Computed values

[r²SCAN+rVV10] hydroxylated monoclinic HfO2(-111), with 2.3 terminal OH and 2.3 bridging OH per nm², surface O atom (bonded to 3 Hf, and to Hf of the adsorbate; 1.2 Å below the adsorbate-free surface's top heavy atom) beside the adsorbed product of the step O-Hf(C5H5)(NMe2)2* + H2O → O-Hf(C5H5)(NMe2)(OH)* + HNMe2 (earlier: HfCp(NMe2)3 binds at O-H and loses NMe2 as HNMe2), coverage 0.76 per nm² (remark: the product may have lower forms): shortest O–Hf bond length = 2.18 Å, largest bonded O–Hf distance = 2.29 Å, r(O_surf–Hf_ads) = 2.17 Å